DFT-r2SCAN run on ordered Al₀.₅In₀.₅ in #123, +4.5% strain applied along the [001] axis (remark: doubtful) finished: mean Fermi velocity = 14.78 10⁵ m/s, energy relative to the unstrained cell = 8.067 meV/atom